Computed values

According to DFT (r2SCAN), monoclinic TaTl2AgO4 [Cm] (remark: doubtful) has a direction-averaged hole mass mh (harmonic mean) of 1.522 m₀.